{"compound": "Ni adatom on Ni/Si-terminated δ-Ni2Si(101)", "system": "most stable termination, unreconstructed", "method": "PBEsol + transition-state theory with r2SCAN vibrations", "remark": "the same calculation in r2SCAN missed its lab check on pure metals' adatoms; a lower path may exist; uses lower magnetic states in which it wasn't relaxed", "log10[Dd (cm²/s)] across [010] at T = 300 °C": -14.1, "base-10 logarithm of the surface mass-transport coefficient δD in cm³ s⁻¹ across [010] at 100 °C, stoichiometric material": -37.8, "base-10 logarithm of the surface mass-transport coefficient δD in cm³ s⁻¹ across [010] at 300 °C, stoichiometric material": -27.6, "base-10 logarithm of the surface mass-transport coefficient δD in cm³ s⁻¹ across [010] at 400 °C, stoichiometric material": -24.8}
{"compound": "MoSi2", "space_group": "I4/mmm", "system": "molybdenum–silicon divacancy", "method": "r2SCAN + transition-state theory with r2SCAN vibrations", "remark": "this method missed its lab check on diffusion in compounds; a lower path may exist; uses lower magnetic states in which it wasn't relaxed", "log10(D_defect,c / cm² s⁻¹) at 300 °C": -42.3}
{"compound": "Si vacancy on the Si-terminated (001) surface of MnP-type PdSi", "system": "most stable termination, unreconstructed", "method": "RPBE + transition-state theory with r2SCAN vibrations", "remark": "the same calculation in r2SCAN missed its lab check on pure metals' adatoms; its lowest form is 2 × Si vacancy plus Si adatom; a lower path may exist; a lower form of the defect may exist; may depend on the cell's size; may not be converged with the cell's size; this ideal face wouldn't be stable in equilibrium", "log10[Dd (cm²/s)] across [010] at T = 300 °C": -11.2}
{"compound": "Mo adatom on Al/Mo-terminated A15 Mo3Al(100)", "system": "most stable termination, unreconstructed", "method": "RPBE + transition-state theory with r2SCAN vibrations", "remark": "the same calculation in r2SCAN missed its lab check on pure metals' adatoms; a lower path may exist; this ideal face wouldn't be stable in equilibrium", "defect diffusion coefficient at 300 °C along the faster of two perpendicular surface axes (log10 of the value in cm²/s)": -20.3, "decadic logarithm of δD in cm³ s⁻¹ for mass transport by surface diffusion at 100 °C along the faster of two mutually perpendicular surface axes, with the crystal at stoichiometry": -46.3, "decadic logarithm of δD in cm³ s⁻¹ for mass transport by surface diffusion at 300 °C along the faster of two mutually perpendicular surface axes, with the crystal at stoichiometry": -33.7, "decadic logarithm of δD in cm³ s⁻¹ for mass transport by surface diffusion at 400 °C along the faster of two mutually perpendicular surface axes, with the crystal at stoichiometry": -30.2}
{"compound": "W vacancy at the Si-terminated WSi2(101) surface (C11b structure)", "system": "most stable termination, unreconstructed", "method": "RPBE + transition-state theory with r2SCAN vibrations", "remark": "the same calculation in r2SCAN missed its lab check on pure metals' adatoms; a lower path may exist; a lower form of the defect may exist; may depend on the cell's size; may not be converged with the cell's size; uses lower magnetic states in which it wasn't relaxed; this ideal face wouldn't be stable in equilibrium", "base-10 logarithm of the defect diffusion coefficient (cm²/s) parallel to [010] at 300 °C": -24.6, "decimal logarithm of the thickness-weighted surface mass diffusivity δD in cm³/s at 100 °C, [010] direction, in the stoichiometric crystal": -58.8, "decimal logarithm of the thickness-weighted surface mass diffusivity δD in cm³/s at 300 °C, [010] direction, in the stoichiometric crystal": -40.8, "decimal logarithm of the thickness-weighted surface mass diffusivity δD in cm³/s at 400 °C, [010] direction, in the stoichiometric crystal": -35.8}